First-principles data

formula, space group, system, method, remark, defect formation energy [eV]
trigonal TiTa2Sr3O9, "P-3m1, trigonal", "neutral Sr vacancy (site 1 of 2), 45-atom cell, from the pure elements", r2SCAN+SOC, -, 1.86
monoclinic Al3CuNi2, "P21/m, monoclinic", "neutral Cu on the Ni site (site 2 of 2), 24-atom cell, from the pure elements", DFT-r2SCAN, -, 0.93
Ta2O5, Cmmm, "neutral C interstitial, 28-atom cell, from the pure elements", DFT-r2SCAN, -, 3.75
tetragonal Ba2In4GeSn3, "P-4m2, tetragonal", "neutral In on the Sn site (5-fold site), 30-atom cell, from the pure elements", DFT-PBEsol, -, -0.04
trigonal PtFe8Ti3, "P3m1, trigonal", "neutral Ti on the Fe site (site 2 of 4), 36-atom cell, from the pure elements", PET-OMat-S (machine-learned potential), -, -0.31
orthorhombic Ga4P3As, "P2221, orthorhombic", "neutral Ga vacancy (next to 1 As and 3 P), 32-atom cell, from the pure elements", DFT-PBEsol, -, 3.82
tetragonal ZnCoRhTa, "I-4m2, tetragonal", "neutral Co on the Rh site, 32-atom cell, from the pure elements", SOGGA, doubtful: it includes the strain energy of another functional's geometry, 0.73
tetragonal Al6Y, "P4/nbm, tetragonal", "neutral interstitial Y, 28-atom cell, Al-rich", vdW-DF-C09, doubtful: it includes the strain energy of another functional's geometry, 0.95
TiPt3S3Se5, Cm, "neutral Se vacancy (site 5 of 5), 24-atom cell, from the pure elements", r2SCAN+D3(BJ), -, 2.01
trigonal Mn2GeI6, "P-31m, trigonal", "neutral Mn on the I site, 27-atom cell, from the pure elements", rVV10, not the ground state, 3.62
MnAt2, C2/m, "neutral Mn interstitial, 36-atom cell, Mn-rich", rVV10, -, 2.25
rhombohedral CuSr2Si, "R3m, rhombohedral", "neutral H interstitial defect, 28-atom cell, from the pure elements", DFT-HSE06, doubtful: it includes the strain energy of another functional's geometry, -0.41
hexagonal GaPdSc, "P-6m2, hexagonal", "neutral Sc vacancy, 36-atom cell, from the pure elements", DFT-r2SCAN, doubtful, 3.17
monoclinic SnZnSi2O7, "C2/c, monoclinic", "neutral Zn on the Sn site, 44-atom cell, from the pure elements", DFT-PBEsol, -, 4.70
tetragonal Ga4Au3IrLa2, "P-4m2, tetragonal", "neutral Au on the Ga site (site 2 of 3), 30-atom cell, from the pure elements", DFT-r2SCAN, -, 0.58
Au2Ag2SnBi, I4mm, "neutral Au-on-Bi antisite, 30-atom cell, from the pure elements", SG4, doubtful: it includes the strain energy of another functional's geometry, 0.68